DFT results

Task: estimate the PBEsol on HSE06 geometries result for the (Si(Al) + S(N)) complex in 2H-AlN (charge +1, spin 1/2, about Cs symmetry, nucleus: S with 3 Al at 2.23 to 2.27 Å and 1 Si at 2.30 Å, part of the defect, 2.3 Å from the atom with the most spin).
Answer: quadrupole coupling constant (QCC) eQV_zz/h for sulfur-33 -4.23 MHz and net unpaired spin inside the atomic Voronoi polyhedron 0.007 electrons

Task: estimate the PBEsol on HSE06 geometries result for the (S(O) + In(Ga)) complex in beta-Ga2O3 (charge +1, spin 1/2, on the O site with 3 Ga at a mean 1.91 Å and the Ga site with 6 O at a mean 2.00 Å, about C1 symmetry, nucleus: S with 2 Ga at 2.23 to 2.34 Å, 1 O at 2.39 Å and 1 In at 2.53 Å, part of the defect and with the most spin) (remark: this charge is never the stable one).
Answer: quadrupole coupling constant (QCC) eQV_zz/h for sulfur-33 -26.1 MHz and net unpaired spin inside the atomic Voronoi polyhedron 0.422 electrons

Task: estimate the r²SCAN on HSE06 geometries result for S on O's site next to a vacancy of Zn in wurtzite ZnO (space group P63mc) (charge +1, spin 1/2, about C1 symmetry, nucleus: S with 1 O at 1.63 Å and 2 Zn at 2.42 to 2.69 Å, part of the defect and with the most spin).
Answer: quadrupole coupling constant (QCC) eQV_zz/h for sulfur-33 42.7 MHz and net unpaired spin inside the atomic Voronoi polyhedron 0.433 electrons

Task: estimate the DD-PBE0 on HSE06 geometries result for the (S(O) + B(Si)) complex in α-quartz SiO2 (charge +2, spin 1/2, about C1 symmetry, nucleus: S with 1 O at 1.58 Å and 1 Si at 2.36 Å, part of the defect and with the most spin) (remark: the sign means little, as η is near 1).
Answer: quadrupole coupling constant (QCC) eQV_zz/h for sulfur-33 -36.0 MHz

Q: What does DD-PBE0 on HSE06 geometries give for Bi on Si's site next to S on Si's site in diamond cubic Si (space group Fd-3m) (charge 0, spin 1/2, about Cs symmetry, nucleus: S with 3 Si at 2.30 to 2.33 Å, part of the defect, 2.33 Å from the atom with the most spin) (remark: probably depends on the cell's size)?
A: The quadrupole coupling constant (QCC) eQV_zz/h for sulfur-33 is 25.7 MHz and the net unpaired spin inside the atomic Voronoi polyhedron is 0.036 electrons.